DFT results

| crystal | method | remark | reaction threshold energy from thermochemistry at 0 K [eV] |
|---|---|---|---|
| the gas-phase dissociative electron attachment e⁻ + Mo(O)Me → MoO + CH3⁻ | CCSD(T)//ωB97X-D3(BJ) | not checked against measurements; some of this molecule's thresholds have a large triples correction | 2.81 |